Calculations on the Mo vacancy on bcc Mo(110) (in a larger cell of 126 sites, ideal cut) with r2SCAN (remark: this method missed its lab check on pure metals' adatoms) yield a migration barrier along [001] of 1.31 eV and a migration barrier across [001] of 1.31 eV.

With r2SCAN, we obtain for a Ga atom (with a share of the trapped electrons; neighbours O at 1.92, 1.93 and 1.96 Å; nearest metal Zn at 2.49 Å; 1.6 Å from the defect) at an O vacancy holding one H (charge -1; as H on metal; the missing O was bonded to 2 Ga and 1 Zn; nearest metals Ga at 1.6 Å, Zn at 1.6 Å, Ga at 1.9 Å, Zn at 3.6 Å and Ga at 3.8 Å) in am-InGaZnO4 (remark: such values missed their lab check; a learned potential made the glass; metals trap two of the electrons, and in HSE06 such forms are almost never as stable as charge +1; includes a lasting rearrangement of the glass) a ⁷¹Ga quadrupole coupling C_Q (eQV_zz/h) of 26.9 MHz and a quadrupole asymmetry parameter η of 0.68.

Calculations on a P interstitial defect (P_i) in monoclinic WO3 (tungsten trioxide) [P21/c, No. 14] with r²SCAN with HSE06 band edges (remark: a lower state may be missing; a further charge may be stable) yield a lower limit of the stable charge states of 2 e.

Calculations on the reaction Ge-H* + SnCl4 → Ge-SnCl3* + HCl on 2×1-reconstructed Ge(100) with both atoms of each dimer terminated by one H apiece (1.28 nm² cell) with optB88-vdW//r²SCAN+rVV10 (remark: not checked against measurements) yield a reaction energy including product desorption, relative to the separated reactants of -0.74 eV.

With r2SCAN, we obtain for vacancy-mediated Mo self-diffusion in orthorhombic MoN (molybdenum mononitride) [Pnma, No. 62] (self-diffusion, axes b < c < a) a relaxation volume in the lowest-energy state of -5.4 Å3 and a transition-state relaxation volume of -1.7 Å3.

With rev-vdW-DF2//r²SCAN+rVV10, we obtain for the reaction HfCl* + F* + SiCl4(g) → HfCl2* + SiFCl3(g) at the added Hf atom (originally bonded to 6 F) on HfF4(100) plus one HfF4 unit (1.52 nm² cell) (remark: not checked against measurements) a reaction energy of the ligand's uptake of -0.10 eV.

Calculations on the gas-phase reaction Cu(OtBu) → Cu(OH) + Me2C=CH2 with transition-state theory on r²SCAN-D4//PBE0-D3(BJ) (remark: not checked against measurements; the program warned about an electronic state) yield a log10 of the first-order rate coefficient at the high-pressure limit, in s⁻¹, at 200 °C of -8.8, a log10 of the first-order rate coefficient at the high-pressure limit, in s⁻¹, at 300 °C of -4.9 and a log10 of the first-order rate coefficient at the high-pressure limit, in s⁻¹, at 400 °C of -2.1.

With LAK on r²SCAN geometries, we obtain for an O atom (bonded to 2 Ga and 1 Zn; 3.22 Å from the defect) at an O vacancy holding one H (charge +1; as H on metal; the missing O was bonded to 1 In, 1 Ga and 1 Zn; nearest metals Ga at 1.6 Å, Zn at 2.0 Å, In at 2.4 Å, Zn at 3.5 Å and Zn at 3.7 Å) in amorphous phase of In-Ga-Zn-O with 2:1:2 cation stoichiometry (remark: such values missed their lab check; a learned potential made the glass) a nuclear quadrupole coupling constant C_Q of ¹⁷O of -3.96 MHz.